With LDA, we obtain for monoclinic PbZrSe₂S (Cm) (remark: doubtful: it includes the strain energy of another functional's geometry) an E_mix (ref. PbZrS₃ and PbZrSe₃, both R3m) of -12.06 meV atom⁻¹.